We ran DFT (PBEsol) on WMo3 (space group P4/mmm) (+0.75% biaxial strain in the (001) plane) and found that its relative change in the (001) interplanar spacing is -0.534 %.
We ran DFT (PBEsol) on PtCo2Fe3 (space group P4/mmm) (-1.5% biaxial strain in the (001) plane) and found that its relative change in the (001) interplanar spacing is 2.335 %.
We ran DFT (PBEsol) on low cristobalite (silicon(IV) oxide) (-1.5% biaxial strain in the (001) plane) and found that its relative change in the (001) interplanar spacing is -0.540 %.
When In2Zr3Sr3N2 (space group P-4m2) (-1.2% biaxial strain in the (001) plane) is calculated with DFT (PBEsol), the relative change in the (001) interplanar spacing is 0.729 %.
When TiPbCaSrO6 (space group I-4) (-0.75% biaxial strain in the (001) plane) is calculated with DFT (PBEsol), the relative change in the (001) interplanar spacing is 0.519 %.
We ran DFT (PBE) on FeMnTi2 (space group P4/mmm) (+0.75% biaxial strain in the (001) plane) and found that its relative change in the (001) interplanar spacing is -0.423 %.
When PbLa4Sb2 (space group I-42d) (+1.6% biaxial strain in the (001) plane) is calculated with DFT (PBE), the relative change in the (001) interplanar spacing is -1.014 %.
We ran DFT (PBEsol) on In5IrLa (space group P4/mmm) (+1.6% biaxial strain in the (001) plane) and found that its relative change in the (001) interplanar spacing is -1.335 %.
We ran DFT (PBEsol) on BaSrIrO4 (space group I4mm) (-2.4% biaxial strain in the (001) plane) and found that its relative change in the (001) interplanar spacing is 1.401 %.
We ran r2SCAN meta-GGA on Pb3SSe2 (space group C2/m) (+2.4% biaxial strain in the (001) plane) (remark: doubtful) and found that its relative change in the (001) interplanar spacing is -2.474 %.
When Cs2AgScCl6 (space group P4/mmm) (+1.5% biaxial strain in the (001) plane) is calculated with DFT (PBEsol), the relative change in the (001) interplanar spacing is -1.157 %.
We ran DFT (PBE) on Sr2RuNbO6 (space group I4/m) (-1.5% biaxial strain in the (001) plane) and found that its relative change in the (001) interplanar spacing is 1.155 %.
We ran DFT (PBEsol) on Al5Ni3 (space group P4/mmm) (+2% biaxial strain in the (001) plane) and found that its relative change in the (001) interplanar spacing is -3.344 %.
We ran DFT (PBE) on ZrHfO4 (space group P-4m2) (+1% biaxial strain in the (001) plane) and found that its relative change in the (001) interplanar spacing is -0.387 %.
When β-manganese(IV) oxide (-1.5% biaxial strain in the (001) plane) is calculated with DFT (PBEsol), the relative change in the (001) interplanar spacing is 1.139 %.
We ran r2SCAN meta-GGA on chalcopyrite CdGeAs2 (space group I-42d) (-0.75% biaxial strain in the (001) plane) and found that its relative change in the (001) interplanar spacing is 0.893 %.